Computed values

Hf1 Ti1 Zn1 (P4/nmm) was studied in r2SCAN meta-GGA, where its volume equals 18 Å³ per atom.

Within r2SCAN+rVV10, Rh1 Se4 (P2<sub>1</sub>/c) is found to have a volume of 22 Å³ per atom.